Simulation summary

a-InZnO (In:Zn = 5:1), O atom (bonded to 3 In and 1 Zn; 2.29 Å from the defect) at interstitial H (charge -1; as H on metal; nearest metals In at 1.9 Å, In at 2.0 Å, In at 2.2 Å, In at 3.2 Å and Zn at 3.3 Å) by LAK on r2SCAN geometries (remark: such values missed their lab check; a learned potential made the glass; usually not the lowest form at this charge) -> oxygen-17 quadrupolar coupling C_Q 1.52 MHz
Si(100)-(2×1):H with one H on each dimer atom, etch step (*Si)2(*SiH)SiF + HF(g) → (*Si)2SiF2 + *SiH2 (HF breaking the Si-Si dimer bond), simulation cell with a 1.18 nm² cross-section parallel to the surface by HSE06-D3(BJ)//r2SCAN+rVV10 (remark: r2SCAN+rVV10 missed its lab check on barriers) -> activation energy Ea, referenced to the adsorbed state 1.55 eV, ΔETS (relative to the separated reactants) 1.22 eV, reverse activation energy 2.60 eV
gas-phase dissociative electron attachment e⁻ + MoCp2(OH)2 → MoCp(OH)2⁻ + Cp by ωB97M-V//ωB97X-D3(BJ) (remark: not checked against measurements) -> 0 K thermochemical limit for the reaction 1.54 eV
clean molybdenum (110) surface, MoCl5 adsorbed on a full inhibitor layer of phenol (bound by phenol → C6H5O* + ½ H2; 2.6 per nm²), cell footprint 1.54 nm² by optB88-vdW//r2SCAN+rVV10 (remark: not checked against measurements; the adsorbed precursor is ionized, so this holds only at about one per cell) -> adsorption energy for molecular (undissociated) adsorption, negative if favorable -1.43 eV
InGaZnO4 (amorphous, low density, 5.53 g/cm³), O atom (bonded to 2 Ga and 1 Zn; 3.17 Å from the defect) at an O vacancy (charge +2; the missing O was bonded to 1 In, 1 Ga and 2 Zn; nearest metals Ga at 2.4 Å, In at 2.5 Å, Zn at 2.5 Å, Zn at 2.8 Å and Ga at 3.2 Å) by HSE06 on r2SCAN geometries (remark: such values missed their lab check; a learned potential made the glass) -> oxygen-17 quadrupolar coupling C_Q 5.38 MHz
Mn on W's site beside a vacancy of Se in free-standing monolayer 2H-WSe2 by r2SCAN+rVV10+SOC (remark: such values missed their lab check) -> transition level ε(-2/-1) measured from the VBM 1.94 eV, transition level ε(-2/-1) measured down from the CBM -0.53 eV, position of the -1/-2 defect transition level relative to E_vac -3.15 eV
CCHCH2CCCH2CHC(ads) → CCHCH2CCCHCHC(ads) + H(ads) on the Ir(211) surface by r2SCAN+rVV10//rev-vdW-DF2 (remark: not checked against measurements) -> reaction energy for separately adsorbed reactants and products -0.85 eV
gaseous InMe(OAc), name: (acetato)(methyl)indium by binary-encounter-Bethe (BEB) theory on Hartree-Fock orbitals with an ωB97M-V threshold (remark: not checked against measurements) -> electron-impact TICS at 50 eV 12.3 Å², electron-impact TICS at 70 eV 13.5 Å², electron-impact TICS at 100 eV 13.5 Å², electron-impact TICS at 200 eV 11.3 Å², electron-impact TICS at 500 eV 6.97 Å², electron-impact TICS at 1000 eV 4.33 Å²
O-site F in amorphous Ga-Zn mixed oxide ([Ga]:[Zn] = 1:2), at an O site with original bond lengths of 1.83 and 1.85 Å (Ga–O) and 1.99 Å (Zn–O), EF at the CBM, relative to ½F2 and ½O2 by HSE06 hybrid DFT (remark: a learned potential made the glass; not checked against measurements; one site in one model) -> charged-state formation energy (q = +1) 0.03 eV, charged-state formation energy (q = -1) 0.95 eV
single N-for-O substitution in an amorphous oxide with cation composition In:Ga:Zn = 1:3:2 by HISS (remark: a learned potential made the glass; not checked against measurements, and a related check on crystals missed) -> standard deviation over sites of the Fermi level at which charge states +1 and -1 have equal formation energy 0.21 eV, standard deviation across defect sites of the +1/-1 thermodynamic transition level measured from the valence band edge 0.19 eV
gaseous Mo(PH3), name: (phosphine)molybdenum by binary-encounter-Bethe (BEB) theory on Hartree-Fock orbitals with an ωB97M-V threshold (remark: not checked against measurements; Hartree-Fock's electronic state may differ from DFT's; a species has a lower, rearranged form) -> k_ion (Maxwellian electrons, kBT = 2 eV) 2.9e-15 m³/s, k_ion (Maxwellian electrons, kBT = 3 eV) 1.1e-14 m³/s, k_ion (Maxwellian electrons, kBT = 5 eV) 3.8e-14 m³/s, k_ion (Maxwellian electrons, kBT = 10 eV) 1.2e-13 m³/s
oxidative addition reaction Ru(dmbd)(CO)2 + NH3 → RuH(dmbd)(NH2)(CO)2 in the gas phase, dmbd: 2,3-dimethylbutadiene by ωB97X-V (remark: a species has a lower, rearranged form) -> charge on the ruthenium centre in the product by Hirshfeld partitioning 0.28 e
substitutional Zn impurity at a lattice site 4.6 Å beneath the (10-10) surface of Ru by rev-vdW-DF2 (remark: this method missed its lab check on pure metals) -> substitution energy E_sub (Zn on the Ru site, elemental solid reference states) 0.51 eV
the gas-phase dissociation MoFCl → MoF + Cl by ωB97M-V//ωB97X-D3(BJ) (remark: not checked against measurements) -> bond strength (BDE, 0 K) 4.09 eV
reaction IrH(PF3)4(g) + SiCl4(g) + 3/2 H2(g) → IrSi(s) + 4 PF3(g) + 4 HCl(g) by rev-vdW-DF2 (remark: this method missed its lab check, putting depositions too far uphill) -> reaction energy (electronic) 3.63 eV, thermodynamic driving force as ΔG of reaction at 200 °C, each gas at 1 bar -0.06 eV, thermodynamic driving force as ΔG of reaction at 300 °C, each gas at 1 bar -0.77 eV, thermodynamic driving force as ΔG of reaction at 400 °C, each gas at 1 bar -1.47 eV
antipolar orthorhombic (Pbca) ZrO2 with Lu on 3.12% of the cation sites and Ta on 3.12% of the cation sites, stress-free, one quasi-random Zr30LuTaO64 cell by r2SCAN+rVV10 (remark: not checked against measurements) -> relative energy with respect to the ferroelectric Pca2_1 phase -14.4 meV per formula unit